F₆KNaV in F4̄3m | DFT (PBEsol) | E_f -2.87 eV atom⁻¹